Computed values

Cd2Au4Ca in I4/mmm, No. 139 (r2SCAN-optimized geometry) was studied in r2SCAN with spin–orbit coupling, where its mean Fermi velocity equals 9.61 ×10⁵ m/s.
LaRh2B2C in I4/mmm (r2SCAN structure) was studied in r2SCAN with spin–orbit coupling, where its mean Fermi velocity equals 5.72 ×10⁵ m/s.
Within DFT (r2SCAN), rock-salt LaTe in Fm-3m (r2SCAN structure) (remark: without dispersion, so weakly bound layers or chains may lie too far apart) is found to have a mean Fermi velocity of 7.08 ×10⁵ m/s.
Within DFT (PBEsol), A15 GaNb3 (r2SCAN-optimized geometry) (remark: the lattice has imaginary phonons at 295 K in one or more functionals) is found to have a mean Fermi velocity of 3.03 ×10⁵ m/s.
WAl5 in P6322, No. 182 (r2SCAN-optimized geometry) was studied in r2SCAN with spin–orbit coupling, where its mean Fermi velocity equals 8.04 ×10⁵ m/s.
Within r2SCAN with spin–orbit coupling, OsLaGe3 in I4mm, No. 107 (r2SCAN-optimized geometry) is found to have a mean Fermi velocity of 5.38 ×10⁵ m/s.
TiNiSi-type SnPdLa (after r2SCAN structural relaxation, unit cell with b < a < c) was studied in hybrid DFT (HSE06), where its mean Fermi velocity equals 3.93 ×10⁵ m/s.
SrRu2Ge2 in I4/mmm (r2SCAN structure) was studied in LAK, where its mean Fermi velocity equals 4.50 ×10⁵ m/s.
Within hybrid DFT (HSE06), SnRh in P213, No. 198 (r2SCAN-optimized geometry) is found to have a mean Fermi velocity of 3.96 ×10⁵ m/s.
Sn4Ir in I41/acd, No. 142 (r2SCAN-optimized geometry) was studied in hybrid DFT (HSE06), where its mean Fermi velocity equals 8.13 ×10⁵ m/s.
Within LAK, CoLaSi3 in I4mm, No. 107 (r2SCAN-optimized geometry) is found to have a mean Fermi velocity of 5.55 ×10⁵ m/s.
Within r2SCAN with spin–orbit coupling, Pd2LaSi2 in I4/mmm, No. 139 (r2SCAN-optimized geometry) is found to have a mean Fermi velocity of 6.70 ×10⁵ m/s.
MgBaGe in P4/nmm, No. 129 (r2SCAN-optimized geometry) was studied in DFT (PBEsol), where its mean Fermi velocity equals 4.76 ×10⁵ m/s.
Bi2Pd3S2 in C2/m, No. 12 (r2SCAN-relaxed structure, c < b < a) was studied in DFT (PBEsol), where its mean Fermi velocity equals 6.02 ×10⁵ m/s.
Within DFT (PBEsol), YNi3Ga2 in P6/mmm (r2SCAN structure) is found to have a mean Fermi velocity of 4.58 ×10⁵ m/s.
Within hybrid DFT (HSE06), rhombohedral nickel subselenide in R32, No. 155 (r2SCAN-optimized geometry) is found to have a mean Fermi velocity of 5.49 ×10⁵ m/s.